DFT results

Within vdW-DF2, As<sub>7</sub>P in No. 1 is found to have a polycrystalline shear modulus in the Voigt-Reuss-Hill approximation of 9.42 GPa, a Young's modulus E in the Hill approximation of 24.79 GPa, a ΔE<sub>mix</sub> vs. Cmce P and Cmce As of 13.58 meV atom⁻¹ and a ν<sub>VRH</sub> of 0.316.
Within PET-MAD-S 1.6 (machine-learned potential), Zr<sub>2</sub>ZnIn in No. 123 is found to have a polycrystalline shear modulus in the Voigt-Reuss-Hill approximation of 29.50 GPa, a Young's modulus E in the Hill approximation of 79.88 GPa, a second-order elastic constant C<sub>11</sub> of 120.5 GPa, a second-order elastic constant C<sub>12</sub> of 67.32 GPa, a second-order elastic constant C<sub>13</sub> of 85.04 GPa and a second-order elastic constant C<sub>33</sub> of 104.2 GPa.
Al<sub>3</sub>GaSe<sub>3</sub>S<sub>2</sub> in No. 8 was studied in MACE-MPA-0 (machine-learned potential), where its polycrystalline shear modulus in the Voigt-Reuss-Hill approximation equals 27.36 GPa, its Young's modulus E in the Hill approximation equals 68.43 GPa, its maximum phonon frequency at Γ (simulation cell) equals 352.5 cm⁻¹, its ν<sub>VRH</sub> equals 0.250, its longitudinal acoustic velocity (polycrystalline average) equals 4.558 km s⁻¹ and its aggregate shear-wave velocity V<sub>S</sub> equals 2.630 km s⁻¹.
PtPdNi<sub>2</sub>Ge<sub>4</sub> in No. 6 was studied in MACE-MPA-0 (machine-learned potential), where its polycrystalline shear modulus in the Voigt-Reuss-Hill approximation equals 45.67 GPa, its Young's modulus E in the Hill approximation equals 121.8 GPa, its ν<sub>VRH</sub> equals 0.334, its longitudinal acoustic velocity (polycrystalline average) equals 4.355 km s⁻¹, its aggregate shear-wave velocity V<sub>S</sub> equals 2.176 km s⁻¹ and its elastic-constant Debye temperature T<sub>D</sub> equals 293.0 K.
ordered Mg<sub>0.25</sub>Cd<sub>0.25</sub>Zn<sub>0.5</sub>O in No. 119 was studied in PBEsol, where its polycrystalline shear modulus in the Voigt-Reuss-Hill approximation equals 68.84 GPa, its Young's modulus E in the Hill approximation equals 181.3 GPa, its second-order elastic constant C<sub>11</sub> equals 231.9 GPa, its second-order elastic constant C<sub>12</sub> equals 116.4 GPa and its second-order elastic constant C<sub>13</sub> equals 132.1 GPa.
Within EAM (force field), Ti<sub>2</sub>Ni<sub>3</sub>Cu in No. 164 is found to have a polycrystalline shear modulus in the Voigt-Reuss-Hill approximation of 27.44 GPa, a Young's modulus E in the Hill approximation of 76.51 GPa, a second-order elastic constant C<sub>11</sub> of 210.8 GPa, a second-order elastic constant C<sub>12</sub> of 89.73 GPa, a second-order elastic constant C<sub>13</sub> of 59.39 GPa and a second-order elastic constant C<sub>33</sub> of 245.8 GPa.
AgHg<sub>2</sub>AlTe<sub>4</sub> in No. 121 was studied in LDA, where its polycrystalline shear modulus in the Voigt-Reuss-Hill approximation equals 15.82 GPa, its Young's modulus E in the Hill approximation equals 43.22 GPa, its second-order elastic constant C<sub>11</sub> equals 67.47 GPa, its second-order elastic constant C<sub>12</sub> equals 47.95 GPa, its second-order elastic constant C<sub>13</sub> equals 47.24 GPa and its second-order elastic constant C<sub>33</sub> equals 64.71 GPa.
ordered Sn<sub>2</sub>HgSe<sub>0.5</sub>STe<sub>1.5</sub> in No. 6 was studied in PET-MAD-S 1.6 (machine-learned potential), where its polycrystalline shear modulus in the Voigt-Reuss-Hill approximation equals 11.96 GPa, its Young's modulus E in the Hill approximation equals 32.29 GPa, its maximum phonon frequency at Γ (simulation cell) equals 260.4 cm⁻¹, its energy of mixing ΔE<sub>mix</sub> (reference states: Sn<sub>4</sub>Hg<sub>2</sub>S<sub>3</sub>Te<sub>3</sub> and Sn<sub>4</sub>Hg<sub>2</sub>Se<sub>3</sub>Te<sub>3</sub>, both in space group Pm) equals 2.837 meV atom⁻¹, its ν<sub>VRH</sub> equals 0.350 and its longitudinal acoustic velocity (polycrystalline average) equals 2.864 km s⁻¹.
Within PET-MAD-S 1.6 (machine-learned potential), ordered Cd<sub>0.6</sub>Zn<sub>0.4</sub>S<sub>0.4</sub>Se<sub>0.6</sub> in No. 160 is found to have a polycrystalline shear modulus in the Voigt-Reuss-Hill approximation of 20.09 GPa, a Young's modulus E in the Hill approximation of 53.85 GPa, a second-order elastic constant C<sub>11</sub> of 84.63 GPa, a second-order elastic constant C<sub>12</sub> of 40.47 GPa, a second-order elastic constant C<sub>13</sub> of 38.20 GPa and a second-order elastic constant C<sub>33</sub> of 104.2 GPa.
Rb<sub>2</sub>CaZn<sub>2</sub>Se<sub>4</sub> in No. 12 was studied in PBEsol, where its polycrystalline shear modulus in the Voigt-Reuss-Hill approximation equals 17.00 GPa, its Young's modulus E in the Hill approximation equals 42.39 GPa, its ν<sub>VRH</sub> equals 0.247, its longitudinal acoustic velocity (polycrystalline average) equals 3.365 km s⁻¹, its aggregate shear-wave velocity V<sub>S</sub> equals 1.952 km s⁻¹ and its elastic-constant Debye temperature T<sub>D</sub> equals 214.5 K.
Within PBEsol, PtGaS in No. 4 is found to have a polycrystalline shear modulus in the Voigt-Reuss-Hill approximation of 64.56 GPa, a Young's modulus E in the Hill approximation of 166.8 GPa, a ν<sub>VRH</sub> of 0.292, a longitudinal acoustic velocity (polycrystalline average) of 4.760 km s⁻¹ and an aggregate shear-wave velocity V<sub>S</sub> of 2.581 km s⁻¹.
Within MACE-MPA-0 (machine-learned potential), LaMnRuP<sub>2</sub> in No. 119 (remark: doubtful: it relaxed to a cell whose proportions differ from the given one's by over 8%) is found to have a polycrystalline shear modulus in the Voigt-Reuss-Hill approximation of 40.90 GPa, a Young's modulus E in the Hill approximation of 106.4 GPa, a second-order elastic constant C<sub>11</sub> of 188.1 GPa, a second-order elastic constant C<sub>12</sub> of 79.21 GPa, a second-order elastic constant C<sub>13</sub> of 70.83 GPa and a second-order elastic constant C<sub>33</sub> of 79.50 GPa.